Computed values

[PBE+D3] Al2 Ge2 K1 O8 Rb1 [#143] (remark: doubtful: it includes the strain energy of another functional's geometry): ΔE_mix vs. P63 RbAlGeO4 and P63 KAlGeO4 = 1.384 meV atom⁻¹